Computed values

β-Si3N4(0001) with NH2 and NH coverages of 6.0 and 6.0 nm⁻², etch step (*N)2(*NH)Si(OH) + HCl(g) → (*N)2(*NH)SiCl + H2O(g) (HCl replacing OH), 1.50 nm² cell by transition-state theory on HSE06-D3(BJ)//r²SCAN+rVV10 with a CCSD(T) cluster correction (remark: r2SCAN+rVV10 missed its lab check on barriers; a higher saddle may lie on the way) => log10 of the rate of passage through the TS in s⁻¹ per free site from the gas-phase reactant at 1 Torr and 250 °C -14.4, log10 of the rate of passage through the TS in s⁻¹ per free site from the gas-phase reactant at 1 Torr and 600 °C -7.5
Ge(111), with one H on each top Ge atom, etch step (*Ge)SiI3 + HCl(g) → *GeH + SiI3Cl(g) (HCl breaking the last Si-Ge back bond), 1.25 nm² cell by transition-state theory on r²SCAN+rVV10 (remark: this method missed its lab check on barriers) => log10 of the rate of passage through the TS in s⁻¹ per free site from the gas-phase reactant at 1 Torr and 25 °C -26.5, log10 of the rate of passage through the TS in s⁻¹ per free site from the gas-phase reactant at 1 Torr and 250 °C -13.8, log10 of the rate of passage through the TS in s⁻¹ per free site from the gas-phase reactant at 1 Torr and 600 °C -6.9, log₁₀ of the surface reaction rate constant k (s⁻¹) from the adsorbed state at 25 °C -20.9, log₁₀ of the surface reaction rate constant k (s⁻¹) from the adsorbed state at 250 °C -6.9